First-principles data

* Ti6FeNi in I4/mmm: DFT (r2SCAN) asymptotic Curie temperature 222 K
* BaPdGaGe2 in I-4m2: DFT (r2SCAN) ρ 7.03 g/cm³
* TeSeI2 in Cm: r²SCAN+rVV10 shortest Te–Se bond length 2.65 Å, shortest Te–I bond length 2.83 Å
* ZrRh2IrB in P4/mmm: DFT (r2SCAN) (remark: metallic, and in good metals electrons carry most of the heat) K/μ 2.29, speed of sound (longitudinal) 5.76 km s⁻¹, shear-wave speed cs 3.03 km s⁻¹, average elastic wave velocity vm 3.38 km s⁻¹, TD 418 K, minimum lattice thermal conductivity 1.1 W m⁻¹ K⁻¹
* FeCuAl2 in Fm-3m: DFT (r2SCAN) incompressibility 138 GPa
* ordered YMg1.5Zn1.5 in R3m: DFT (r2SCAN) shortest Mg–Zn bond length 2.86 Å, shortest Y–Zn bond length 2.87 Å, Mg–Mg nearest-neighbor distance 3.01 Å
* Rb6O(PO4)Cl in F-43m: DFT (r2SCAN) effective mass of electrons 0.48 mₑ
* Nb4MoSn2Si in I4/mcm: DFT (r2SCAN) mean Bader basin volume V_Bader of Nb 16.1 Å^3, mean Bader basin volume V_Bader of Mo 17.9 Å^3, mean Bader basin volume V_Bader of Sn 21.6 Å^3, mean Bader basin volume V_Bader of Si 16.5 Å^3
* Rb2CaPbSb2 in Ibam: r²SCAN+rVV10 shortest Ca–Sb bond length 3.15 Å, shortest Pb–Sb bond length 3.24 Å, shortest Rb–Sb bond length 3.73 Å
* Rb4KCd3F12 in Im-3m: DFT (r2SCAN) net magnetization 0.032 T, spin polarisation at the Fermi level -99 %
* K2YbMgP2 in P-4m2: r²SCAN shifted to the HSE06 gap with spin–orbit coupling calculated E_onset − Eg 0.02 eV, threshold energy for direct absorption of 10 per micrometer 1.39 eV, coefficient of direct absorption for 589 nm light 20 per μm, ideal solar conversion efficiency of a 0.5 micron thick PV cell without phonon-assisted absorption 32.1 %
* C9H24Cl2N2O in P-1: r²SCAN+rVV10 hull distance 89 meV atom⁻¹, cohesive energy 4.03 eV per atom, ρ 1.23 g/cm³
* Bi2PdAuO6 in P21/c: DFT (r2SCAN) magnetic moment 0.00 μ_B/atom
* Cu5AuZn2 in Pbam: DFT (r2SCAN) shortest Cu–Zn bond length 2.52 Å, Cu–Cu nearest-neighbor distance 2.54 Å, shortest Cu–Au bond length 2.62 Å
* AgCoS2 in P63/mmc: DFT (r2SCAN) hull distance 0.0 meV atom⁻¹, cohesive energy 3.78 eV per atom, ρ 5.59 g/cm³
* Ni3TiSb2(PO4)6 in R3: r²SCAN+U mean Bader basin volume V_Bader of Ni 9.2 Å^3, mean Bader basin volume V_Bader of Ti 6.6 Å^3, mean Bader basin volume V_Bader of Sb 14.5 Å^3, mean Bader basin volume V_Bader of P 2.9 Å^3, mean Bader basin volume V_Bader of O 15.2 Å^3